Simulation summary

r2SCAN+rVV10 gives GdFeC₂ (Amm2) a growth of the moments for 1% more volume of 0.34 %.
r2SCAN+rVV10 gives TiMn₅Ga₃Sn (Cm) a growth of the moments for 1% more volume of 0.82 %.